| crystal | symmetry | system | functional | remark | result |
|---|---|---|---|---|---|
| Hf2ZrVSe8 | P-3m1 | +2% biaxial strain parallel to (0001) | PBE+D3(BJ) | - | average DOS within approximately ±0.4 eV of the Fermi level 0.329 states/eV per atom; spin polarization near EF 58.22 %; highest spin moment of any atom 1.317 Bohr magnetons; strain energy per atom 6.805 meV per atom; average in-plane stress (tensile positive) 2.308 GPa |
| B2Al4N3Sb3 | P3m1 | - | r2SCAN+rVV10 | - | average DOS within approximately ±0.4 eV of the Fermi level 0.244 states/eV per atom |
| Sr3Hf2RuO9 | P4/mmm | in the unit cell of Sr3Ti2RuO9 | r²SCAN | - | average DOS within approximately ±0.4 eV of the Fermi level 0.115 states/eV per atom; spin polarization near EF -72.76 %; highest spin moment of any atom 1.077 Bohr magnetons |
| PdAu4Cu3Sn4 | C2/m | ε_[010] = +0.8%, uniaxial | WC | - | average DOS within approximately ±0.4 eV of the Fermi level 0.353 states/eV per atom |
| K4Ga4SSe7 | P3m1 | at 2 GPa | rev-vdW-DF2 | - | average DOS within approximately ±0.4 eV of the Fermi level 0.834 states/eV per atom |
| Ta2TiC3 | C2/m | -4.5% uniaxial strain along [100], other dimensions held | PBEsol | - | average DOS within approximately ±0.4 eV of the Fermi level 0.285 states/eV per atom; strain energy per atom 52.19 meV per atom; uniaxial stress (tension positive) -37.99 GPa |
| Nb4AlTe8 | F-43m | +3% biaxial strain parallel to (111) | r²SCAN | - | average DOS within approximately ±0.4 eV of the Fermi level 0.484 states/eV per atom |
| YZr2Ni3Al3 | Ima2 | - | r²SCAN | - | average DOS within approximately ±0.4 eV of the Fermi level 0.530 states/eV per atom |
| Ta2Mo2GeSi7 | P4mm | - | LAK | - | average DOS within approximately ±0.4 eV of the Fermi level 0.219 states/eV per atom |
| TiVO4 | Pmn21 | - | PBE | - | average DOS within approximately ±0.4 eV of the Fermi level 0.343 states/eV per atom; spin polarization near EF 94.54 %; highest spin moment of any atom 0.998 Bohr magnetons |
| Si3C2Ge | Cm | +1.5% biaxial strain parallel to (001) | AM05 | - | average DOS within approximately ±0.4 eV of the Fermi level 0.122 states/eV per atom |
| TaNbN2 | P-6 | +1.5% biaxial strain parallel to (0001) | PW91 | doubtful | average DOS within approximately ±0.4 eV of the Fermi level 0.132 states/eV per atom |
| IrCo2 | Immm | - | WC | - | average DOS within approximately ±0.4 eV of the Fermi level 1.377 states/eV per atom; highest spin moment of any atom 1.391 Bohr magnetons |
| AuBi | P3m1 | - | revTPSS | - | average DOS within approximately ±0.4 eV of the Fermi level 0.468 states/eV per atom |
| CsKWF6 | P4/nmm | - | LDA | doubtful | average DOS within approximately ±0.4 eV of the Fermi level 0.842 states/eV per atom |
| Ti2SeTe3 | P21/m | in the unit cell of Mo2SeTe3 | rev-vdW-DF2 | - | average DOS within approximately ±0.4 eV of the Fermi level 0.547 states/eV per atom |